Simulation summary

| Compound | Symmetry | Case | Functional | Remark | Result |
|---|---|---|---|---|---|
| missing O atom with N added, near the boundary of amorphous HfO2 on amorphous SiO2 (model 2) | - | 0.3 Å into the amorphous HfO2 from interface 1 | HSE06 hybrid DFT | one site in one model; a metastable level; this method missed its lab check | (+2/+1) charge transition level above the VBM of amorphous HfO2 1.16 eV |
| NH3-assisted hydrolysis of the Si–Si bond in the silicon cluster model SiH(SiH3)(OH)-SiH3 in aqueous solution | - | 3 further explicit waters, etchant at 1 mol/L, associative path | PBE0-D3(BJ)/SMD//B3LYP-D4 | this method missed its lab check | ΔG‡ at 25 °C (maximum rise in G from the reactants or any prior minimum) 53.1 kJ/mol; decadic logarithm of the Eyring–Polanyi rate per bond in s⁻¹ at 25 °C with etchant at 1 mol dm⁻³ 3.5 |
| clean Ta(110) | - | O atom (in ORu; bonded to Ru, and to 2 Ta of the surface) of reacted RuO4 (split into ORu (on Ta) and 3 × O (on Ta)), coverage 0.81 per nm² | r2SCAN+rVV10 | other products may be lower | r(O-Ru) 1.97 Å; length of the shortest bond from oxygen to surface tantalum 2.02 Å; longest O–Ta bond length to the surface 2.05 Å; height along the surface normal, measured from the adsorbate-free slab's topmost heavy atom 1.6 Å |
| amorphous In-Ga-Zn oxide (In:Ga:Zn = 1:4:1) | - | Ga atom (bonded to 5 O at 1.89 to 2.08 Å), defect-free, quenched sample 6 | HSE06 on r2SCAN geometries | such values missed their lab check; a learned potential made the glass; the sign means little, as η is near 1 | quadrupole interaction constant C_Q of the ⁷¹Ga nucleus 10.7 MHz |
| the reaction NiCl2* + H* → NiCl* + HCl* on Al-terminated Ni2Al3(10-11) | - | - | optB88-vdW//rev-vdW-DF2 | the same calculation in rev-vdW-DF2 missed its lab check; the saddle is only one stage's, and another may be higher; DFT didn't follow the whole path | activation barrier with respect to the separately adsorbed reactants 2.17 eV |
| reaction Ru(tmm)(CO)2* → Ru(CO)2* + tmm* on Al/Ru-terminated RuAl(110) | - | tmm: trimethylenemethane | RPBE//rev-vdW-DF2 | this method puts whole depositions too far uphill | energy of reaction with all species adsorbed separately -0.05 eV |
| amorphous In-Zn oxide (In:Zn = 5:1) | - | O atom (bonded to 4 In; 3.43 Å from the defect) at interstitial H (charge -1; as a hydroxyl; nearest metals Zn at 2.2 Å, In at 2.3 Å, In at 2.6 Å, In at 2.8 Å and In at 3.4 Å) | r2SCAN meta-GGA | not checked against measurements; a learned potential made the glass; it may ionize in a larger cell; metals trap two of the electrons, and in HSE06 such forms are almost never as stable as charge +1; without the cell's charged background, about 0.2 eV higher per unit of positive charge; with the core hole its sign may differ | O 1s binding energy shift in the initial-state approximation, relative to the O mean in the pristine film -0.01 eV; initial-state O 1s core-level binding energy shift relative to the same atom in the defect-free structure 0.04 eV |
| NO adsorbed on Ru(0001) precovered with 5.9 CH3 per nm² | - | 1.02 nm² cell | optB88-vdW//rev-vdW-DF2 | the same calculation in rev-vdW-DF2 missed its lab check on clean surfaces | adsorption energy E_ads (negative = bound) -2.85 eV; E_ads − E_ads(clean surface), positive if weaker -0.05 eV |
| 19.6 O atoms nm⁻² on initially bare Si0.5Ge0.5(100) with p(2×2) buckled dimers | - | 1.23 nm² cell | r2SCAN+rVV10 | a rebuilt layer, which a real surface needn't reach; one random arrangement of the alloy | avg. Bader partial charge, added O on 2 Si -1.69 e; d(O-Si), mean for added O bonded to 2 Si 1.628 Å |
| extra O atom at an interstitial site near the amorphous HfO2/amorphous Al2O3 interface | - | 0.1 Å into the amorphous Al2O3 from interface 2, bonded to 1 Al + 2 Hf + 1 O at charge 0, bonded to 1 Al + 2 Hf at charge -2 | r2SCAN meta-GGA | one site in one model; not converged with the cell's size; the same calculation in HSE06 missed its lab check | effective correlation energy U_eff at charge state -1 -0.15 eV |
| HI/Ti5Si3(0001) with mixed Si/Ti termination | - | - | detailed balance with unit sticking on RPBE//rev-vdW-DF2 | the same calculation in rev-vdW-DF2 missed its lab check on binding energies; the program warned about an electronic state; some starts fell apart, so it may be short-lived | log10(k_des/s⁻¹) at 200 °C 12.9; log10(k_des/s⁻¹) at 300 °C 13.2; log10(k_des/s⁻¹) at 400 °C 13.4 |
| hydroxylated anatase TiO2(001), with 4.7 terminal OH per nm² | - | O atom (in ClMoO2; bonded to Mo; accepting an H bond from O) of the adsorbed product of the step O-H* + MoO2Cl2 → O-MoO2Cl* + HCl, coverage 0.78 per nm² | r2SCAN ΔSCF on r2SCAN+rVV10 geometries | its lab check passed, but had no case like this; the real surface's full reconstruction is left out; the product may have lower forms | oxygen 1s core-electron binding energy shift (ΔCEBE) from the same level in the substrate 1.09 eV; O 1s XPS shift due to initial-state effects, measured from the substrate's own peak 0.83 eV; core-hole screening contribution to the O 1s BE shift relative to the substrate signal 0.26 eV |
| OH- and NH-covered beta-phase Si3N4(0001) (6.0 and 6.0 per nm², respectively) | - | surface N atom (bonded to 2 H and 2 Si; donating 2 H bonds to O; 1.3 Å below the adsorbate-free surface's top heavy atom) beside intact adsorbed BCl3, coverage 0.67 per nm² | r2SCAN ΔSCF on r2SCAN+rVV10 geometries | its lab check passed, but had no case like this; the surface is metastable, as it has a lower form; a bond of the surface opens | BE(N 1s) relative to E_vac of the surface prior to adsorption (single-line experimental calibration) 405.68 eV; nitrogen 1s core-electron binding energy shift (ΔCEBE) from the same level in the substrate 2.86 eV; N 1s XPS shift due to initial-state effects, measured from the substrate's own peak 2.21 eV; core-hole screening contribution to the N 1s BE shift relative to the substrate signal 0.65 eV |
| tetragonal (P42/nmc) Hf0.5Zr0.5O2:Ba with Ba at a cation-site fraction of 3.12% and compensating V_O at an O-site fraction of 1.56% | - | clamped to the polar phase's (111) plane at +2% biaxial strain, in its own lowest orientation, one quasi-random Zr16Hf15BaO63 cell | DFT (PBEsol) | the same calculation in r2SCAN+rVV10 missed its lab check; the tetragonal cell is distorted, and is tetragonal only on average | energy referenced to the polar Pca21 film 31.8 meV per formula unit |
| amorphous In-Zn-O with In:Zn = 2:1 | - | O atom (bonded to 1 In and 2 Zn; 3.68 Å from the defect) at interstitial H (charge -1; as a hydroxyl; nearest metals In at 2.4 Å, In at 2.5 Å, In at 2.6 Å, Zn at 2.6 Å and In at 2.9 Å) | r2SCAN meta-GGA | such values missed their lab check; a learned potential made the glass; the structure isn't a minimum in HSE06; it may ionize in a larger cell; metals trap two of the electrons, and in HSE06 such forms are almost never as stable as charge +1; includes a lasting rearrangement of the glass | ¹⁷O C_Q 5.67 MHz; η_Q 0.37 |
| Ti2AlN | P63/mmc | Ca migration by the vacancy mechanism, on Al's site, paired with a vacancy of Al | PBEsol on r2SCAN geometries | not checked against measurements; activation energies built on it missed their lab check | migration energy in the (001) plane 0.75 eV; highest saddle-point energy for solute jumps, relative to the most stable solute–vacancy pair 0.75 eV |
| alpha-aluminum oxide | #167 | zinc incorporated on the aluminum sublattice adjacent to yttrium incorporated on the aluminum sublattice, in its lowest form at each charge | HSE06 hybrid DFT | not checked against measurements | V_rel (q = 0) 17.9 Å³ |
| monoclinic hafnia | #14 | oxygen divacancy, on the O site with 4 Hf neighbours at a mean 2.20 Å and the O site with 3 Hf neighbours at a mean 2.08 Å, net spin 0 μB at charge +2 and 1 μB at charge +1, in a metastable form at charge +2 | DD-r2SCAN | the pair isn't bound at some charges | generalised configuration coordinate offset ΔQ between the +2 and +1 charge states 3.00 amu^½ Å; largest single-atom relaxation between charge states +2 and +1 0.12 Å |
| gas-phase dissociative ionization e⁻ + V(NtBu)F3 → V(NtBu)F2⁺ + F + 2 e⁻ | - | - | B2GP-PLYP-D3(BJ)//ωB97X-D3(BJ) | not checked against measurements | 0 K thermochemical limit for the reaction 13.74 eV |
| Ge(111) with a full layer of H, one on each top Ge atom | - | etch step (*Ge)GeBr3 + Br(g) → *Ge• + GeBr4(g) (Br• breaking the last Ge-Ge back bond; once the site has reacted with 2 HBr), 1.25 nm² cell | HSE06-D3(BJ)//r2SCAN+rVV10 with a ωB97M-V cluster correction | not checked against measurements; without the halogen atom's spin-orbit coupling | E_ads before reaction (negative = bound) -0.22 eV |
| the aqueous cleavage of the Si-N bond of Si(CH2SiH3)(OH)2-NHSiH3 (a cluster model of SiCN) by two HF | - | 3 further explicit waters, etchant at 1 mol/L, its parts already together, associative path | ωB97M-V/SMD//B3LYP-D4 | this method missed its lab check | electronic energy of the pre-reaction complex with respect to the separated reactants -47.1 kJ/mol; electronic energy of TS1 (Si–F bond formation) relative to the isolated reactants -26.5 kJ/mol; electronic energy of the adduct intermediate relative to the separated reactants -83.1 kJ/mol; second-step (Si–N bond scission) transition-state electronic energy relative to the reactants at infinite separation -75.3 kJ/mol; electronic energy change from the isolated reactants to the product complex -118.9 kJ/mol |
| the reaction CH3CH(CH3)OH* → CH3CH(CH2)OH* + H* on Mo(110) precovered with 1.8 CH2CHCHCH2 per nm² | - | 1.12 nm² cell | optB88-vdW//rev-vdW-DF2 | the same calculation in rev-vdW-DF2 missed its lab check on clean surfaces' barriers; the layer has a lower arrangement that the search missed; any barrier to entering the layer is left out | E_a,app (from the gas-phase reactant) -0.19 eV |
| gaseous TaCl3(OiPr)2 | - | name: trichlorodiisopropoxotantalum | r2SCAN-D4//ωB97X-D3(BJ) | not checked against measurements | vertical ionization energy 9.56 eV; adiabatic ionization energy 8.92 eV; vertical electron affinity EA_v 0.89 eV; adiabatic electron affinity (EA_a) 1.31 eV; E(neutral) − E(anion) at the anion's equilibrium geometry 1.71 eV |
| bond cleavage in adsorbed SiH3Br yielding SiH3* + Br* on the Mo/Si termination of tetragonal MoSi2(110) | - | - | harmonic transition-state theory on RPBE//rev-vdW-DF2 | it probably has a faster way to split | lg(k_fwd/s⁻¹) at 200 °C 11.4; lg(k_fwd/s⁻¹) at 300 °C 11.6; lg(k_fwd/s⁻¹) at 400 °C 11.8; common logarithm of the rate constant of the back reaction in s⁻¹ per site, at 300 °C and unit coverages 9.9; common logarithm of the reaction probability per molecule striking the surface from the gas at 300 °C 0.0 |